DFT results

LiSr6Tl (I4/mmm) / r2SCAN meta-GGA / principal EFG component Vzz at the Li site: 0.05 ×10²¹ V/m² / EFG asymmetry parameter η at the Li site: 0.00 / Li quadrupolar coupling constant CQ (absolute value): 0.048 MHz / maximum lithium nuclear quadrupole resonance (NQR) frequency: 0.024 MHz
Ca4(CN2)N2 (Pnma), absolute temperature 300 K / r2SCAN meta-GGA / κL along a in a single 100 nm grain: 1.8 W/m·K / intragrain lattice thermal conductivity along b for a grain size of 100 nm: 5.5 W/m·K / grain-interior phonon thermal conductivity parallel to c at 100 nm grain size: 1.6 W/m·K
Pd3AuTe8 (C2/m), 197Au Mössbauer spectroscopy / r2SCAN+rVV10 / Au quadrupole splitting: 0.99 mm/s / principal EFG component Vzz at the Au site: 8.91 ×10²¹ V/m² / EFG asymmetry parameter η at the Au site: 0.54
Ti3MoGa (Cmcm) / r2SCAN meta-GGA / electron population outside the atomic regions per formula unit: 0.16